A (0001) film of TaRu3 (about 9 Å thick) was studied in v2-sregTM, where its DOS near EF (about ±0.2 eV) equals 0.895 states/eV per atom.
Within HSE06+D3(BJ), a sheet of TiTe5 in Cmcm (2 layers) is found to have a DOS near EF (about ±0.2 eV) of 0.075 states/eV per atom.
The (11-20) surface of Fe3CoNi in R3m, no. 160 (film 6.1 angstroms in thickness) was studied in GGA-PBEsol (remark: not the ground state), where its DOS near EF (about ±0.2 eV) equals 1.019 states/eV per atom, its near-EF spin polarization equals -67.47 % and its maximum site-projected spin moment equals 2.949 μB.
Within TASK, the (001) surface of InAl8 in I4/mmm, no. 139 (film 4.0 angstroms in thickness) (remark: doubtful) is found to have a DOS near EF (about ±0.2 eV) of 0.387 states/eV per atom.